compound, symmetry, case, method, result
quadruple perovskite CaCr₄Cu₃O₁₂, -, -, DFT (r2SCAN), formation energy from the elements -1.90 eV atom⁻¹
FeF3, Im-3, -, DFT (r2SCAN), net spin moment 0.00 Bohr magnetons per atom
AsF₆Rb, R-3m, -, DFT (r2SCAN), r2SCAN high-frequency relative permittivity 1.99
CoGe₂Rh, P2₁/m, -, DFT (r2SCAN), rigidity modulus 81 GPa; tensile modulus 208 GPa
AuBr₄Li, P-42c, -, hybrid DFT (HSE06), V/N 32.5 Å³ per atom
Fe₂Mn₃O₁₂Ta₂, P1, -, DFT (r2SCAN), net spin moment 0.00 Bohr magnetons per atom
Br₂CeI, Cmcm, -, r²SCAN+U, calculated smallest direct gap 1.92 eV
CsNaSe, P63/mmc, -, DFT (PBE), formation energy from the elements -1.05 eV atom⁻¹
BeF₆V₂, P2₁, -, r²SCAN+U, net spin moment 0.00 Bohr magnetons per atom
AcBiTe, I4/mmm, -, DFT (r2SCAN), formation energy from the elements -1.43 eV atom⁻¹
AlFe₄Ti₃, I4/mmm, -, DFT (r2SCAN), V/N 12.3 Å³ per atom
FLi₂MnO₂, C2/m, -, r²SCAN+U, bulk modulus B_0 99 GPa
Ba₃O₉WY₂, P-3m1, -, DFT (r2SCAN), V/N 15.5 Å³ per atom
HfNiH, Cmcm, element: H, DFT (r2SCAN), hull distance of the fully H-depleted structure -76 meV per atom
KLiZrF6, P-31c, -, DFT (PBE), net spin moment 0.00 Bohr magnetons per atom
VIrB, P-62m, no spin, DFT (r2SCAN), crystallographic density D_x 12.81 g cm⁻³; atomization energy per atom 6.58 eV atom⁻¹; DOS at the Fermi level 0.88 per eV per atom
ordered Ba₀.₅Sr₀.₅HgO₂, C2/m, -, DFT (r2SCAN), V/N 22.0 Å³ per atom
BiGaO₃, Pcca, -, r²SCAN+rVV10, crystallographic density D_x 7.92 g cm⁻³; E_hull (compound itself excluded from the hull) 16 meV per atom; atomization energy per atom 4.57 eV atom⁻¹
Cu₂I₄Mg, I-42m, -, r²SCAN+rVV10, net spin moment 0.00 Bohr magnetons per atom
RbCa2InBr6, Amm2, -, hybrid DFT (HSE06), calculated energy band gap 4.28 eV
(C₄H₆O₂)(Br₂), C2/m, -, r²SCAN+D4, net spin moment 0.00 Bohr magnetons per atom
Br₆Cs₂Tc, Fm-3m, -, r²SCAN+rVV10, net spin moment 0.00 Bohr magnetons per atom
AgCs₂F₆Ga, R-3m, -, DFT (r2SCAN), formation energy from the elements -2.69 eV atom⁻¹
Te₆UY₂, Immm, -, DFT (PBE), crystallographic density D_x 6.88 g cm⁻³; E_hull (compound itself excluded from the hull) 125 meV per atom; atomization energy per atom 4.16 eV atom⁻¹; DOS at the Fermi level 0.31 per eV per atom